First-principles data

Cs$_{2}$NaAlBr$_{5}$F [#107]; r2SCAN+D3(BJ); hole effective mass (harmonic mean over directions) 0.998 m0; highest Gamma-point phonon wavenumber of the calculated cell 623.4 cm^-1
SrBiAsO$_{6}$ [#149]; DFT (r2SCAN); static k value 11
ordered Zr$_{1.5}$Ti$_{0.5}$PbO$_{2}$ [#38]; DFT (r2SCAN); net magnetic moment μ 0.2 Bohr magnetons per atom
K$_{2}$GeH$_{6}$ [#164]; DFT (PBEsol) (remark: without LO-TO splitting); maximum zone-center phonon frequency (no LO-TO splitting) 1639 cm^-1
HfRhPdCu intermetallic [#47]; DFT (PBEsol); formation energy from the elements -0.7 eV atom⁻¹
orthorhombic ThCs₂Br₃Cl₂I [Fmm2]; HISS; computed band gap 5.1 eV
Sc$_{2}$ZnAl$_{3}$ intermetallic [#166], +1.5% (0001) biaxial strain, out-of-plane dimension fixed; DFT (PBEsol) (remark: without LO-TO splitting); maximum zone-center phonon frequency (no LO-TO splitting) 425 cm^-1
TaNb$_{2}$CN$_{2}$ [#8]; r2SCAN-L; electronic density of states near the Fermi level (within about 0.2 eV) 0.482 states/eV per atom
silver gallium tin sulfide (AgGaSnS$_{4}$) [#82]; vdW-DF-cx (remark: doubtful: it includes the strain energy of another functional's geometry); formation energy from the elements -0.5 eV atom⁻¹
YPd2Ga [Fm-3m]; DFT (PBEsol); formation energy from the elements -0.8 eV atom⁻¹
zirconium titanium nitride (ZrTi$_{2}$N$_{3}$) [#155]; hybrid DFT (HSE06); computed band gap 0.0 eV
SiGe$_{4}$C [#156], [1-100] axis strained uniaxially by +2.25%; HISS; min. optical phonon freq. at Γ (imag. as negative) 73.81 cm^-1
Mn$_{2}$CrSn intermetallic [#216]; DFT (r2SCAN); min. optical phonon freq. at Γ (imag. as negative) 148.2 cm^-1
potassium mercury indium selenide (KHg$_{2}$InSe$_{4}$) [#23]; hybrid DFT (HSE06); formation energy from the elements -0.7 eV atom⁻¹
gadolinium iridium silicide (GdIr$_{2}$Si$_{2}$) [#139], biaxially strained by -2% in the (001) plane; PET-OMat-S (machine-learned potential); highest Gamma-point phonon wavenumber of the calculated cell 454.1 cm^-1; strain-induced change in total energy 16.43 meV atom⁻¹; average in-plane stress (tensile positive) -7.974 GPa
HgAlTeBr [P3m1]; DFT (PBEsol); hole effective mass (harmonic mean over directions) 0.850 m0; VRH shear modulus G 7.46 GPa; VRH-averaged elastic modulus E 18.85 GPa; Poisson's ratio (Voigt–Reuss–Hill average) 0.262; longitudinal sound speed in the polycrystalline material 2.068 km s⁻¹
lead tin selenide (Pb$_{6}$SnSe$_{7}$) [#139]; PBE0+SOC; cell volume per atom 29 Å3/atom
francium zinc telluride (Fr$_{2}$ZnTe$_{2}$) [#72]; DFT (PBEsol); static k value 9
Hf$_{4}$IrAu intermetallic [#123], [001] axis strained uniaxially by +1%; DFT (PBEsol); electronic density of states near the Fermi level (within about 0.2 eV) 0.511 states/eV per atom; strain-induced change in total energy 0.587 meV atom⁻¹; uniaxial stress σ (positive in tension) 1.007 GPa
La$_{2}$Au$_{4}$Zn$_{2}$GaSn [#21]; hybrid DFT (HSE06); computed band gap 0.0 eV
Ti$_{2}$TaSn intermetallic [#123]; DFT (PBEsol) (remark: without LO-TO splitting); maximum zone-center phonon frequency (no LO-TO splitting) 254 cm^-1
BSi$_{2}$P [#122], external pressure of 8 GPa; hybrid DFT (HSE06); computed E$_{g}$ (direct) 0.818 eV
Cd$_{3}$SbClI$_{2}$ [#6]; DFT (PBEsol); cell volume per atom 37 Å3/atom
scandium nitride (Sc$_{3}$N) [#167]; DFT-LDA; electronic density of states near the Fermi level (within about 0.2 eV) 1.373 states/eV per atom
Ti$_{2}$N$_{2}$O [#36]; LDA+U; electron effective mass 0.90 m0
thorium nitride (ThN) [#225], at the lattice parameters of ScN; DFT-LDA; electronic density of states near the Fermi level (within about 0.2 eV) 0.380 states/eV per atom; mean Fermi velocity ⟨v$_{F}$⟩ 9.576 10⁵ m/s
LaCu2Al [P63/mmc]; WC; cell volume per atom 19 Å3/atom
SrCaMgPAs [Cmc21], at 0.5 GPa; hybrid DFT (HSE06); cell volume per atom 26 Å3/atom
Nb$_{2}$Ni intermetallic [#140], biaxially strained by +1.6% in the (100) plane; hybrid DFT (HSE06); cell volume per atom 16 Å3/atom
yttrium tungsten oxide (YWO$_{4}$) [#65], biaxially strained by -2% in the (001) plane; DFT (r2SCAN); lattice parameter a 6.664 Å; cell parameter along the b axis 6.802 Å; c 3.350 Å; D$_{calc}$ 7.365 g/cm^3; mean nearest-neighbor separation 1.988 Å; d$_{min}$(O–first shell) 1.872 Å
graphite (C) [P63/mmc], +3.6% shear strain between [11-20] and [0001]; DFT-LDA (remark: doubtful: the differences between the cells may be largely numerical noise or rounding; without LO-TO splitting); maximum zone-center phonon frequency (no LO-TO splitting) 1616 cm^-1 [expt.: unstrained C (graphite, P63/mmc): highest zone-centre phonon 1588 cm⁻¹ (E2u intralayer mode, IR active, infrared reflectance)]
Zn$_{3}$Se$_{2}$Te [#44]; B3LYP; Θ$_{D}$ (elastic) 257.2 K